DFT results

## InGaZnO4 in the amorphous phase, Zn atom (bonded to 4 O; 2.43 Å from the defect) at interstitial H (charge -1; as a hydroxyl; nearest metals Zn at 2.4 Å, Ga at 2.6 Å, In at 2.6 Å, In at 2.9 Å and Zn at 3.2 Å)
r2SCAN meta-GGA results
remark: such values missed their lab check; a learned potential made the glass; it may ionize in a larger cell; metals trap two of the electrons, and in HSE06 such forms are almost never as stable as charge +1; includes a lasting rearrangement of the glass
⁶⁷Zn NMR quadrupolar coupling parameter C_Q: -22.6 MHz
ηQ: 0.41

## conversion of the ring species cyclo[C(CH3)N(CH3)SiHN(CH3)]* to cyclo[C(CH3)N(CH3)SiN(CH3)]* with release of H* onto Ir(111)
harmonic transition-state theory on optB88-vdW//rev-vdW-DF2 results
remark: the same calculation in rev-vdW-DF2 missed its lab check on barriers
log10 of the forward rate coefficient in s⁻¹ at 200 °C: 1.6
log10 of the forward rate coefficient in s⁻¹ at 300 °C: 3.6
log10 of the forward rate coefficient in s⁻¹ at 400 °C: 5.1
log10(k_rev/s⁻¹) at 300 °C, per site at unit coverages: 5.4